As substituting for Si at the Ti5Si3(10-11)/Si(001) interface (areal density 0.56 × 10¹⁴ cm⁻²) was studied in r2SCAN meta-GGA (remark: another sort of site lies lower; the contact is strongly strained; an idealized interface; this method failed its lab check), where its ΔE_seg (bulk Si → interface) equals -1.12 eV and its impurity segregation energy (interface minus bulk Ti5Si3) equals 0.03 eV. a Sn/O-terminated diamond(001) Schottky junction was studied in r2SCAN meta-GGA, where its interfacial energy per unit area (γ_int) equals -1.98 J/m². Within r2SCAN+rVV10 with HSE06 band edges, the CuAu(101)–Ga2O3(100) (β-gallia structure) interface is found to have a Schottky barrier to the conduction band of 0.65 eV. Within r2SCAN+rVV10 with HSE06 band edges, a vertical GeH/SnS heterostructure of monolayers (remark: this method failed a lab check: barrier for holes) is found to have an Ev(bottom layer) - Ev(top layer) of 0.052 eV. Pnma Ni3B(011) on Fd-3m La2Hf2O7(110) was studied in r2SCAN+rVV10, where its smallest cross-interface atomic separation equals 1.93 angstrom and its dipole-induced potential shift at the interface equals 1.69 eV. Within r2SCAN+rVV10, I41/amd YSi2(001) on P4/nmm CaHI(001) (remark: this method failed a lab check: work of separation) is found to have an ideal work of separation of 0.36 J/m². Within r2SCAN+rVV10, a graphite contact to monolayer ZrNCl is found to have a work of adhesion W_adh for rigid separation of 0.289 J/m², an interfacial separation d_int of 3.323 angstrom, a WF of the contact of 4.319 eV and a vacuum level with the sheet relative to that without it of 0.464 eV. a F-43m BAs(110)/P-3m1 Pr2O2Se(01-11) stack was studied in r2SCAN+rVV10 with HSE06 band edges (remark: 4f levels left out), where its Ev(film) - Ev(substrate) equals 0.56 eV and its Ec(film) - Ec(substrate) equals -0.68 eV. Within r2SCAN+rVV10, Pm-3m RuAl(110) on P4mm PbTiO3(100) (remark: this method failed a lab check: work of separation) is found to have an ideal work of separation of 1.86 J/m². Within dielectric-dependent PBE0, the Si0.5Sr0.5O1.09N0.27–GaN interface (remark: a learned potential made the glass) is found to have a computed forbidden gap width of the dielectric of 5.595 eV. a Cmcm TlI(010)/I4/mcm BaTe2(112) stack was studied in r2SCAN+rVV10 with HSE06 band edges, where its Ev(film) - Ev(substrate) equals -1.19 eV. Within r2SCAN+rVV10 with HSE06 band edges, I4/mmm HfH2(101) on top of Pa-3 SrN2O6(100) (remark: this method failed a lab check: a barrier's change between two metals on one substrate) is found to have a Schottky barrier to the conduction band of 1.16 eV and a Schottky barrier to the valence band of 4.62 eV. Ti2AlC on GaN(000-1) was studied in r2SCAN with HSE06 band edges (remark: this method failed its lab check), where its Schottky barrier to the conduction band equals 0.45 eV and its Schottky barrier to the valence band equals 2.70 eV. Within r2SCAN+rVV10, a film of Cmcm CrB(010) on P2_1/c As2Se3(010) (remark: this method failed a lab check: work of separation) is found to have an ideal work of separation of 1.99 J/m². the Zr0.9Ga0.1O1.95–Si interface was studied in dielectric-dependent PBE0 (remark: a learned potential made the glass; this method failed its lab check), where its computed forbidden gap width of the dielectric equals 5.646 eV. a film of Fm-3m TbAs(100) on P6_3/mmc Nb2AlC(0001) was studied in r2SCAN+rVV10, where its ideal work of separation equals 2.70 J/m², its smallest cross-interface atomic separation equals 2.66 angstrom and its junction contact potential equals -0.86 eV. Within r2SCAN+rVV10, a film of I4_1/amd Mo2N(001) on Fm-3m VN(100) is found to have an ideal work of separation of 3.56 J/m², a smallest cross-interface atomic separation of 2.08 angstrom and a junction contact potential of -0.01 eV. R-3m KDyS2(10-14) on F-43m NdPdBi(110) was studied in r2SCAN+rVV10, where its ideal work of separation equals 0.71 J/m², its smallest cross-interface atomic separation equals 2.75 angstrom and its dipole-induced potential shift at the interface equals -0.86 eV. a Ta(100) contact to monolayer h-BN was studied in r2SCAN+rVV10, where its work of adhesion W_adh for rigid separation equals 1.210 J/m², its interfacial separation d_int equals 2.459 angstrom, its WF of the contact equals 3.949 eV and its vacuum level with the sheet relative to that without it equals -0.913 eV. Within r2SCAN+rVV10, a film of P6_3/mmc Hf(0001) on R-3m Ba2NF(10-14) is found to have a smallest cross-interface atomic separation of 2.00 angstrom and a dipole-induced potential shift at the interface of 3.53 eV. Within r2SCAN+rVV10, P63mc GaN(11-20) on Fd-3m C(100) is found to have a work of separation W_sep of 4.51 J/m², a min. cross-interface atomic distance of 1.30 angstrom and a dipole-induced energy shift at the interface of -2.71 eV. Within r2SCAN+rVV10 with HSE06 band edges, the Ni(001)–Ta3N5(011) (pseudobrookite type) interface is found to have a Schottky barrier to the conduction band of 0.33 eV. Within r2SCAN+rVV10, a film of P6/mmm La10Si8O3(10-10) on R-3m Sr3P2O8(0001) is found to have a smallest cross-interface atomic separation of 2.49 angstrom and a dipole-induced potential shift at the interface of 2.51 eV. Within r2SCAN+rVV10 with HSE06 band edges, P-3m1 Sc2C(10-10) on top of P2/c GdTaO4(001) (remark: this method failed a lab check: a barrier's change between two metals on one substrate; 4f levels left out) is found to have a Schottky barrier to the conduction band of 0.60 eV and a Schottky barrier to the valence band of 5.01 eV. Within r2SCAN meta-GGA, a NiSi2/InGaAs2(001) Schottky junction is found to have an interfacial energy per unit area (γ_int) of 1.18 J/m². Within r2SCAN+rVV10 with HSE06 band edges, a P2_1/m TiS3(10-1)/P2_1/c Ca3WO6(10-1) stack is found to have an Ev(film) - Ev(substrate) of 2.36 eV and an Ec(film) - Ec(substrate) of -1.18 eV. Within r2SCAN meta-GGA, Zr3Mg on amorphous SiO2 (remark: a learned potential made the glass) is found to have an EWF of 3.398 eV and a vacuum work function of the separated metal slab of 3.321 eV. Within dielectric-dependent PBE0, amorphous Ta0.6Si0.4O2.3 on Si3Ge (remark: a learned potential made the glass; this method failed its lab check) is found to have a computed forbidden gap width of the dielectric of 6.380 eV. Within r2SCAN+rVV10, the Ba(110)–Al-ended Ti3AlC2(0001) (312 MAX type) interface is found to have an ideal work of separation of 1.47 J/m², a Young–Dupré contact angle of 0 deg and an equilibrium interface separation deq of 2.77 angstrom. Within r2SCAN meta-GGA, P substituting for Si at the Er3Si5(11-21)/Si(001) interface (areal density 1.69 × 10¹⁴ cm⁻²) (remark: a lone dopant may differ; an idealized interface; this method failed its lab check) is found to have an electron Schottky barrier height shift, doped minus undoped of -0.02 eV. Al2O3 covered by Bi was studied in r2SCAN meta-GGA (remark: a learned potential made the glass; this method failed a lab check: effective work function on HfO₂), where its EWF equals 4.315 eV. Within r2SCAN+rVV10, a film of Pm-3m HoRh(110) on Ia-3 AgSbF6(110) is found to have a smallest cross-interface atomic separation of 2.18 angstrom and a dipole-induced potential shift at the interface of -1.90 eV.